Computed values

monolayer TaOBr$_{2}$ in the NbOI$_{2}$ structure, high-symmetry nonpolar form, relaxed lattice by DFT (r2SCAN) (remark: not checked against measurements; it has no polar well) -> relative energy vs. the polar state 0.0 meV per 8-atom cell
*AlH(CH$_{3}$)$_{2}$ decomposition to *AlH(CH$_{3}$) + *CH$_{3}$ over the Al-terminated (110) facet of Al$_{3}$Ti already covered by 15.0 F adatoms per nm², A = 1.4 nm² by RPBE//rev-vdW-DF2 (remark: the surface itself rearranges; the layer rearranges into a lower form than its reference; the layer has a lower arrangement that the search missed; the barrier may be too high, as the path starts above the reactants' lowest state; the saddle has no imaginary mode on a rigid slab; the layer rearranges into a higher form than its reference, and a lower one may exist; may include a further rebuilding of the surface; the saddle is mainly another motion than the bond's breaking) -> activation barrier for the back reaction starting from separately adsorbed products 3.21 eV
rutile SnO$_{2}$, point defect Y$_{\mathrm{Sn}}$, μ$_{tot}$(q = +1) = 2 μB, μ$_{tot}$(q = 0) = 1 μB by DD-r2SCAN -> configuration coordinate displacement ΔQ for the +1/0 transition 3.59 amu^½ Å, maximum atomic displacement between charge states +1 and 0 0.21 Å
GaAs, point defect Cl$_{\mathrm{As}}$, μ$_{tot}$(q = +1) = 1 μB, μ$_{tot}$(q = 0) = 0 μB by hybrid DFT (HSE06) (remark: one charge is never the lowest (negative U)) -> (+/0) donor level above the valence band 0.90 eV, (+/0) donor level below the conduction band 0.45 eV
gaseous Hf(CF3)(OMe)3, name: trimethoxo(trifluoromethyl)hafnium by binary-encounter-Bethe (BEB) theory on G0W0 levels//ωB97X-D3(BJ) (remark: not checked against measurements) -> σ$_{ion}$ (total, electron impact, 12 eV) 0.446 Å², σ$_{ion}$ (total, electron impact, 15 eV) 2.07 Å², σ$_{ion}$ (total, electron impact, 20 eV) 6.48 Å², σ$_{ion}$ (total, electron impact, 30 eV) 13.8 Å², σ$_{ion}$ (total, electron impact, 50 eV) 20.8 Å², σ$_{ion}$ (total, electron impact, 70 eV) 23.2 Å²
CF$_{2}$ on H-terminated GaN(0001) with 0.75 ML H relative to the top-layer Ga atoms, coverage 0.95 per nm², reacted: CHF2 (with H from the surface, on Ga) by HSE06-D3//r2SCAN+rVV10 (remark: not checked against measurements; the slab has an unscreened polarization field; other products may be lower) -> ΔE$_{ads}$, reactive, from the gas phase (exothermic < 0) -2.78 eV
Re monomer on Pd(111) by RPBE (remark: the same calculation in r2SCAN+rVV10 missed its lab check on metal adatoms; functionals disagree on its spin; the slab's magnetism may be an artefact) -> ΔE$_{ads}$ from the free atom (negative = exothermic) -3.531 eV
a-Ga-Zn-O (cation ratio Ga:Zn = 2:1), O atom (bonded to 3 Ga; to 4 Ga without the defect; 2.71 Å from the defect) at an O vacancy holding two H (charge 0; as two H on metals; the missing O was bonded to 2 Ga and 1 Zn; nearest metals Ga at 2.0 Å, Zn at 2.0 Å, Ga at 2.3 Å, Ga at 3.2 Å and Ga at 3.2 Å) by HSE06 on r2SCAN geometries (remark: such values missed their lab check; a learned potential made the glass) -> ¹⁷O NMR quadrupolar coupling parameter C_Q 4.17 MHz
clean Ru(0001) surface, band of the C-C stretch of CH bonded to two C and Ru (mixed with the C-C stretch of CH bonded to two C; the lower in wavenumber of 2 such; one mode per cell) at the reacting site before the step C5H5* + H* → CpH (earlier: CpH dissociates at a bond to H), simulation cell of 1.0 nm² by DFT-PBEsol -> average bond length for the stretching mode 1.464 Å
freestanding (001)-oriented monoclinic Hf$_{0.5}$Zr$_{0.5}$O$_{2}$ (P21/c) thin film with a thickness of 6 cation layers, Hf and Zr alternating by plane, 2×1 in-plane cell, bare surfaces, substitutional La on Hf (2) and O vacancies (1) per 53 Å² cell, dopants in the outermost cation layer at the face with the lower undoped vacuum level by PBEsol on r2SCAN+rVV10 geometries (remark: the same calculation in r2SCAN+rVV10 missed its lab check; includes a lasting rearrangement of the host) -> segregation energy relative to the film center (negative if favorable) -1.211 eV per La
C-type Y$_{2}$O$_{3}$, P interstitial migration, path: the lowest for long-range travel, charge -1 by DFT-PBEsol (remark: a rival form or path lies close; not checked against measurements) -> minimum eigenvalue of ΔP$_{ij}$ = P$_{ij}$(saddle) − ⟨P$_{ij}$(ground state)⟩, averaged over orientations, P being the elastic dipole tensor (positive for expansion) -4.0 eV, intermediate principal value of the saddle-point elastic dipole tensor relative to the orientation-averaged ground state (positive = expansive) 1.4 eV, ΔP$_{max}$, largest principal elastic dipole of the transition state after subtracting the orientation-averaged ground-state dipole (positive for dilatation of the crystal) 13.0 eV
a-Ga-Zn-O (cation ratio Ga:Zn = 1:5), O atom (bonded to 1 Ga and 3 Zn; 3.16 Å from the defect) at an O vacancy holding one H (charge -1; as H on metal; the missing O was bonded to 1 Ga and 3 Zn; nearest metals Ga at 1.6 Å, Zn at 1.7 Å, Zn at 2.1 Å, Zn at 2.2 Å and Zn at 3.0 Å) by DFT (r2SCAN) (remark: such values missed their lab check; a learned potential made the glass; it may ionize in a larger cell; metals trap two of the electrons, and in HSE06 such forms are almost never as stable as charge +1) -> ¹⁷O NMR quadrupolar coupling parameter C_Q -2.27 MHz, quadrupolar asymmetry 0.88